First-principles data

With r2SCAN+rVV10, we obtain for the Cu (111)–Li3PO4 (110) (lithiophosphate structure) interface an interlayer distance at the interface of 2.26 Å.
Calculations on YSi2 (10-10) [P6/mmm]/GaP (110) [F-43m] with r2SCAN+rVV10 (remark: this method failed a lab check: work of separation) yield a separation work of 0.83 J/m².
Calculations on PbZr0.75Ti0.25O3/KTa0.25Sb0.75O3 on PbZr0.75Ti0.25O3(001) with a dielectric-dependent hybrid + SOC yield a band offset VBM(first layer) − VBM(second layer) of 1.287 eV, a calculated E_g(first layer) of 3.235 eV and a calculated E_g(second layer) of 2.300 eV.
Calculations on P213 RhSi(100) on P63/m Nb3Se4(10-10) with r2SCAN+rVV10 yield a separation work of 1.54 J/m², a shortest nearest-neighbour distance across the interface of 2.50 Å and a ΔΦ (film relative to the substrate) of 0.97 eV.
With r2SCAN+rVV10, we obtain for Cu2HgSiTe4 (001) [I-42m]/PbSe (100) [Fm-3m] a separation work of 0.53 J/m², a shortest nearest-neighbour distance across the interface of 2.41 Å and an interfacial dipole of 0.43 eV.
Calculations on MgPdF6 (01-12) [R-3]/ScTaO4 (010) [P2/c] with r2SCAN+rVV10 with HSE06 band edges yield a band offset VBM(film) − VBM(substrate) of -1.50 eV and a band offset CBM(film) − CBM(substrate) of -3.06 eV.
With DFT-r2SCAN, we obtain for the RuSr/a-Al2O3 interface (remark: a learned potential made the glass; this method failed a lab check: effective work function on HfO₂) an effective metal work function of 3.220 eV.
Calculations on Au on BAs(110) with r2SCAN with HSE06 band edges (remark: this method failed a lab check: a barrier's change between two contacts on one III–V crystal; this method failed a lab check: a barrier's change between two nitrides or other such compounds on Si or Ge) yield an n-type SBH of 1.30 eV and a p-type SBH of 0.46 eV.
Calculations on the crystalline Ru3Hf/a-ZrO2 interface with DFT-r2SCAN (remark: a learned potential made the glass; this method failed its lab check) yield an effective metal work function of 3.926 eV.
Calculations on WTe2 (001) [Pmn21]/Nb3Ge (111) [Pm-3n] with r2SCAN+rVV10 yield a separation work of 1.86 J/m², a shortest nearest-neighbour distance across the interface of 2.74 Å and a ΔΦ (film relative to the substrate) of 1.01 eV.
With r2SCAN+rVV10 with HSE06 band edges, we obtain for the Pt (100) [Fm-3m]/Ba2OTe (001) [P4/nmm] interface (remark: this method failed a lab check: a barrier's change between two metals on one substrate) an n-type SBH of 0.23 eV and a p-type SBH of 2.19 eV.
With r2SCAN+rVV10, we obtain for In (110) [I4/mmm]/YAlO3 (100) [Pnma] a shortest nearest-neighbour distance across the interface of 2.30 Å and an interfacial dipole of 0.76 eV.
With r2SCAN+rVV10, we obtain for AlInP2 (112) [P-4m2] [zincblende (110)]/InGaAs2 (100) [P-4m2] [zincblende (110)], fit 4 a separation work of 1.69 J/m², a smallest atom-to-atom distance between the two slabs of 2.39 Å and an interfacial dipole of -0.07 eV.
Calculations on Ni2In3 (10-10) [P-3m1]/NbSe2 (0001) [P63/mmc] with r2SCAN+rVV10 yield a separation work of 1.17 J/m², a shortest nearest-neighbour distance across the interface of 2.36 Å and a ΔΦ (film relative to the substrate) of -1.48 eV.
With DFT-HSE06, we obtain for ZnSe (110) [F-43m]/AlInP2 (112) [P-4m2] [zincblende (110)], fit 2 (remark: not checked against measurements) a band offset VBM(film) − VBM(substrate) of -0.33 eV and a band offset CBM(film) − CBM(substrate) of -0.17 eV.
With HSE06 + SOC, we obtain for Si0.53125Ge0.4375Sn0.03125/Ge0.96875Sn0.03125 on Ge(001) a band offset CBM(second layer) − CBM(first layer) of 0.289 eV, a band offset VBM(first layer) − VBM(second layer) of -0.360 eV, a calculated E_g(first layer) of 0.684 eV and a calculated E_g(second layer) of 0.614 eV.